DFT results

La2SeS3 (Imm2) by HSE06 => formation enthalpy -2.0 eV/atom